formula, space group, system, method, surface energy γ [J m-2]
1T'-TaTe2, C2/m, (20-1) face, r2SCAN+rVV10, 0.22
RhIrS3, R-3, (0001) face, r2SCAN+rVV10, 1.38
Zr2Ag5B2, P-3m1, (0001) face, r2SCAN, 0.88
TaMoNiBe3, R3m, "(01-15) surface, no spin", r2SCAN, 2.83